With hybrid DFT (HSE06), we obtain for In3 O7 Ta1 (P-1) a computed smallest direct gap of 3.10 eV, a computed electronic band gap E_g with SOC included of 3.09 eV and a computed SOC-corrected minimum direct gap of 3.09 eV.
Calculations on Be2 Na6 O5 (P42/mnm) with DFT (r2SCAN) yield an electron density-of-states effective mass of 0.44 mₑ, an electron effective density of states (Nc) at room temperature of 7.4e+18 cm⁻³, a spacing of the two lowest CBs of 1.04 eV, a hole effective mass of 4.0 mₑ, a density-of-states mass m_d* for holes of 19 mₑ and an effective DOS N_v (T = 300 K) of 2.1e+21 cm⁻³.